Ni3Ti-type TiPt<sub>3</sub>, (10-10) in-plane biaxial strain of +1% by MEAM (force field) => E<sub>strained</sub> − E<sub>unstrained</sub> 3.369 meV atom⁻¹, mean biaxial stress (tension positive) 3.457 GPa
MgPb2SSe2 (space group Cmc21) by PET-OMat-S (machine-learned potential) (remark: without LO-TO splitting) => ω<sub>max</sub>(Γ) 293 1/cm
SrPdPt<sub>2</sub>O<sub>6</sub> (space group Cmmm, No. 65) by MACE-MPA-0 (machine-learned potential) => E<sub>f</sub> -1.19 eV per atom
SrLaCu<sub>2</sub>Al<sub>12</sub> (space group I4/mmm, No. 139) by r²SCAN => atomic volume 19.4 Å³/atom
Ti<sub>3</sub>AlC<sub>2</sub> (space group P6<sub>3</sub>/mmc, No. 194), +4.5% shear, axes [1-100] and [0001] by PBEsol => computed electronic band gap 0.00 eV; vs experiment: unstrained Ti3AlC2 (MAX phase, P63/mmc): band gap 0 eV (a metal, no gap)
ScMnSi (space group Pnma, No. 62) by HSE06 => total magnetic moment per atom 0.00 μB per atom
ε1-Cu<sub>3</sub>Ge by PBEsol => atomic volume 12.3 Å³/atom
SrCoPdO<sub>6</sub> (space group P-31m, No. 162), +2% axial strain in the [0001] direction by optPBE-vdW => max. atomic spin moment m<sub>s</sub> 1.100 μ_B